Computed values

Crystal; Space group; Case; Method; First-shell Pb bond distance (max.) [Å]; Lattice strain perpendicular to the (010) planes [%]
PbO2; No. 62; (010) plane strained biaxially by +0.75%; DFT-r2SCAN; 2.316; -0.575